formula, space group, case, method, result
TiHfPbSrO6, Pmm2, -1.2% uniaxial strain parallel to [100], PBEsol, cell length a 5.551 Å; lattice constant b 5.658 Å; c-axis length 4.165 Å; crystal density 7.834 g/cm^3; average nearest-neighbor distance ⟨dNN⟩ 2.053 Å; minimum first-shell coordination distance d_min of Sr 2.620 Å
WLa2O6, P212121, -1% uniaxial strain parallel to [010], r²SCAN, cell length a 5.492 Å; lattice constant b 9.329 Å; c-axis length 10.41 Å; crystal density 6.947 g/cm^3; average nearest-neighbor distance ⟨dNN⟩ 2.029 Å; minimum first-shell coordination distance d_min of La 2.353 Å
AlZr4SiC2, Pm, at 20 gigapascals, PBEsol, cell length a 4.921 Å; lattice constant b 3.183 Å; c-axis length 7.429 Å; crystal density 6.414 g/cm^3; average nearest-neighbor distance ⟨dNN⟩ 2.255 Å; average distance from the Zr site to the atoms in its nearest-neighbour shell 2.291 Å
MnFe5Co, Cm, -, PBE, cell length a 8.516 Å; lattice constant b 4.007 Å; c-axis length 4.713 Å; crystal density 8.158 g/cm^3; average nearest-neighbor distance ⟨dNN⟩ 2.448 Å; angle between the a and c axes of the conventional cell 95.77 degrees